OFR2 run on niobium titanium molybdenum carbide (Nb₂TiMoC₄) (I4̄m2) finished: density of states within about 0.4 eV of the Fermi level = 0.429 states/eV per atom
r²SCAN run on titanium copper antimonide (Ti₅CuSb₂) (I4/mcm), substitutional hafnium impurity at the titanium site (Hf_{Ti}) (6-fold site), x_Hf = 5% finished: density of states within about 0.4 eV of the Fermi level = 1.058 states/eV per atom
GGA-PBEsol run on In2PAs (P3m1), neutral In-on-As antisite, 36-atom cell finished: density of states within about 0.4 eV of the Fermi level = 0.351 states/eV per atom
v2-sregTM run on D019 Ti₃In, substitutional bismuth impurity at the titanium site (Bi_{Ti}), 1 in every 18 substituted (remark: doubtful: the average over energy may be far from the value at the Fermi level itself, and can even change the other way) finished: density of states within about 0.4 eV of the Fermi level = 1.203 states/eV per atom
LDA run on Ga4NAs3 (Amm2), neutral N vacancy, 32-atom cell finished: density of states within about 0.4 eV of the Fermi level = 0.175 states/eV per atom
r²SCAN run on MgTa3Fe8 (P3m1), neutral Ta vacancy (next to 12 Fe and 4 Ta), 36-atom cell finished: density of states within about 0.4 eV of the Fermi level = 0.671 states/eV per atom, spin polarisation near the Fermi level = -4.20 %, net spin moment of the cell = 44.75 μB, largest spin moment on one atom = 2.441 μB
rVV10 run on Nb₄MoSSe₉ (R3m) finished: density of states within about 0.4 eV of the Fermi level = 0.585 states/eV per atom, spin polarisation near the Fermi level = -3.98 %, largest spin moment on one atom = 0.333 μB
GGA-PBEsol run on intermetallic MgYZn (P6̄2m) finished: density of states within about 0.4 eV of the Fermi level = 0.755 states/eV per atom